First-principles data

Cs2ThH2S4 in P-1, (110) surface, 9.8 Å film | r2SCAN | theoretical bandgap energy 3.0 eV
Mg2CdZnS4 in Cm, (010) surface, 8.0 Å film | PBEsol | theoretical bandgap energy 2.7 eV
(11-20)-oriented ScRu2CoGa4 surface in R-3m, 6.4 Å thin film | r2SCAN+rVV10 | theoretical bandgap energy 0.0 eV
Nb4SnC2P in P-6m2 | HSE06 | theoretical bandgap energy 0.0 eV
SnGeSi in Imma, (010) surface, 6.3 Å film, hydrogen-capped | HSE06 | theoretical bandgap energy 0.9 eV
(0001)-oriented Cr3N2 surface in R-3c, 9.4 Å thin film | OFR2 | theoretical bandgap energy 0.0 eV
Ba5Zn4Ga in P4/mmm, (110) surface, 8.5 Å film | r2SCAN | theoretical bandgap energy 0.0 eV
(110)-oriented RuIrCuAl surface in P4mm, 10.1 Å thin film | LDA | theoretical bandgap energy 0.0 eV
RbCl2F in P4/mmm, (110) surface, 8.4 Å film | PBEsol | theoretical bandgap energy 2.3 eV
HfWS4 in P21 | r2SCAN | theoretical bandgap energy 0.0 eV
(11-20)-oriented MgScAu2Si2 surface in P-6m2, 6.3 Å thin film | HSE06 | theoretical bandgap energy 0.0 eV
(010)-oriented Sr3Cd2P4 surface in C2/m, 8.6 Å thin film | HSE06 | theoretical bandgap energy 0.8 eV
K4NaAt5 in R-3m, (11-20) surface, 7.5 Å film | PBEsol | theoretical bandgap energy 2.6 eV
SrNi2In2 in C2/m, (001) surface, 9.6 Å film | HISS | theoretical bandgap energy 0.0 eV
(100)-oriented Ta8V surface in I4/mmm, 9.7 Å thin film | r2SCAN | theoretical bandgap energy 0.0 eV
NiAlP in F-43m, (110) surface, 3.8 Å film | HSE06 | theoretical bandgap energy 0.0 eV
TiCoAl4 in Amm2, (010) surface, 9.8 Å film | LDA | theoretical bandgap energy 0.0 eV
(001)-oriented AgCu3 surface in Imma, 14.8 Å thin film | r2SCAN+D3(BJ)-ATM+SOC | theoretical bandgap energy 0.0 eV
(001)-oriented BaHfSe3 surface in Cmcm, 10.4 Å thin film | HISS+SOC | theoretical bandgap energy 2.2 eV
U2Ir2Sn in P4/mbm | HSEsol | theoretical bandgap energy 0.0 eV
(001)-oriented Ta10Nb surface in C2/m, 7.1 Å thin film | HSE06 | theoretical bandgap energy 0.0 eV
Ti2Nb in I4/mmm, (001) surface, 13.1 Å film | mTASK | theoretical bandgap energy 0.0 eV [experimental value: bulk Ti2Nb (phase not stated): band gap 0 eV (a metal, no gap)]
(100)-oriented Ta2Nb surface in I4/mmm, 11.5 Å thin film | HISS+SOC | theoretical bandgap energy 0.0 eV
HfW2O8 in P-3m1 | HSE06+D3 | theoretical bandgap energy 5.3 eV